Computed values

* gaseous Rh(hfac), name: (hexafluoroacetylacetonato)rhodium: G0W0@ωB97X-D3(BJ)//ωB97X-D3(BJ) (remark: not checked against measurements; a ground state's spin is unsure) vertical ionization energy from occupied level 31 (counted from the HOMO, degenerate levels as one) 38.2 eV, vertical ionization energy from occupied level 32 (counted from the HOMO, degenerate levels as one) 40.9 eV